First-principles data

HSE06-D3//r2SCAN+rVV10 run on XeF₂ on a β-Si₃N₄(0001) substrate with OH and NH areal densities of 6.0 and 6.0 nm⁻², respectively, intact molecule, surface coverage 0.67 nm^-2 (remark: not checked against measurements; the surface is metastable, as it has a lower form; at best metastable, as a reacted form is lower in r2SCAN+rVV10) finished: adsorption energy (negative if bound) = -0.44 eV